compound & symmetry & system & method & remark & result & experiment \\
\hline
L10 VRh & - & Co incorporated on the vanadium sublattice, 1/16 substitution & SevenNet-l3i5 (machine-learned potential) & - & ΔE$_{sub}$ 0.09 eV & - \\
SnSiGe$_{2}$ & Pmc2$_{1}$, #26 & In incorporated on the Sn sublattice (site 2 of 2), 1/8 substitution & DFT-r2SCAN & - & calculated HOMO-LUMO gap 0.000 eV & - \\
AgCd$_{2}$GaO$_{4}$ (silver cadmium gallium oxide) & I-42m, #121 & (100) face, thickness t = 12.8 Å & MS-B86bl & - & EA 6.07 eV & - \\
Ir2Pt & P-3m1 & - & DFT-r2SCAN & - & a-axis lattice constant 2.743 Å; lattice constant c 6.707 Å; theoretical density 22.02 g/cm^3; average nearest-neighbor distance ⟨d$_{NN}$⟩ 2.690 Å; shortest interatomic distance d$_{min}$ 2.663 Å & - \\
intermetallic Ti$_{2}$Pt$_{3}$Zn(100) slab & C2/m, #12 & thickness t = 4.1 Å & r2SCAN+rVV10 & - & calculated E$_{g}$ 0.00 eV & - \\
Ge$_{7}$Si$_{4}$C$_{3}$ & R3m, #160 & neutral Si vacancy defect (site 4 of 4), calculated in a cell of 42 atoms & DFT-PBEsol & - & DOS near E$_{F}$ (about ±0.4 eV) 0.165 states/eV per atom & - \\
intermetallic FePtNi$_{3}$ & Cm, #8 & - & DFT-PBEsol & - & a-axis lattice constant 4.472 Å; cell length b 2.584 Å; lattice constant c 10.32 Å; theoretical density 12.01 g/cm^3; average nearest-neighbor distance ⟨d$_{NN}$⟩ 2.472 Å; Ni–neighbour distance averaged over the 12 closest atoms 2.534 Å & - \\
BaSn2F5I & Pmma & O substituting for F (site 3 of 3), 1 in 20 & DFT-PBEsol & - & a-axis lattice constant 9.218 Å; cell length b 4.193 Å; lattice constant c 9.177 Å; mean separation between the doped site and its nearest neighbour (NN) 1.927 Å; change in average atomic volume 0.133 % & - \\
YbPt$_{2}$B (ytterbium platinum boride) & P6$_{2}$22, #180 & (11-20) face, thickness t = 3.6 Å & v2-sregTM & doubtful & DOS near E$_{F}$ (about ±0.2 eV) 0.346 states/eV per atom & - \\
ZnSiO3 & Pnma & (001) surface, 9.6 Å film & HISS & - & EA 3.03 eV & - \\
tetragonal AGS & - & Cu incorporated on the Ga sublattice, 1/8 substitution & DFT-r2SCAN & - & a-axis lattice constant 5.721 Å; lattice constant c 10.43 Å; average bond length at the dopant site (4 nearest neighbors) 2.263 Å; change in average atomic volume -0.883 % & - \\
intermetallic V$_{2}$Mo$_{2}$Al$_{3}$ & R-3m, #166 & - & DFT-HSE06 & - & calculated E$_{g}$ 0.00 eV & - \\
WCrFeAl & F-43m & Ge substituting for Al, 1 in 8 & PBEsol+DMFT & - & largest lasting magnetic moment of any d shell in the paramagnetic regime 0.623 μ_B; largest instantaneous d-electron local moment 1.950 μ_B & - \\
In5Ga3Te8 & I4/mmm & neutral Ga vacancy (site 2 of 2), 32-atom cell & r2SCAN+SOC & - & DOS near E$_{F}$ (about ±0.4 eV) 0.360 states/eV per atom & - \\
AuCrTe2 & R-3m & - & HSE12s & - & max. atomic spin moment m$_{s}$ 3.455 μ_B & - \\
intermetallic RuCo$_{4}$Ni$_{2}$ & I4mm, #107 & - & BEEF-vdW & - & net spin moment 1.02 μB/atom & - \\
Hf4AlC2Se & P-6m2 & Te substituting for Se, 1 in 4 & OFR2 & doubtful: it includes the strain energy of another functional's geometry & ΔE$_{sub}$ 1.88 eV & - \\
ScInSe$_{2}$ (scandium indium selenide) & R-3m, #166 & (11-20) face, thickness t = 5.8 Å & SevenNet-0 (machine-learned potential) & - & surface formation energy 0.54 J/m^2 & - \\
molybdenum monoboride & Pnma, #62 & - & DFT-PBEsol & - & Debye temperature Θ$_{D}$ from the average sound velocity 635.0 K & MoB (phase not stated): Debye temperature 553 K (calorimetric, low-temperature specific heat) \\
VPt8 & I4/mmm & - & DFT-r2SCAN & - & average volume per atom 15.0 Å^3/atom & - \\
intermetallic MoAl$_{12}$ & Im-3, #204 & - & AM05 & - & DOS near E$_{F}$ (about ±0.4 eV) 0.343 states/eV per atom & - \\
CaPt$_{2}$AuO$_{6}$ (calcium platinum gold oxide) & C2/m, #12 & S incorporated on the O sublattice (3-fold site), 1/18 substitution & DFT-r2SCAN & - & ΔE$_{sub}$ 1.37 eV & - \\
TlPS$_{3}$(110) slab & Immm, #71 & thickness t = 10.2 Å & DFT-PBEsol & - & EA 4.00 eV & - \\
SrRhO$_{6}$At & P312, #149 & - & PBE0 & doubtful & calculated largest eigenvalue gap in the neighborhood of the Fermi level 2.222 eV & - \\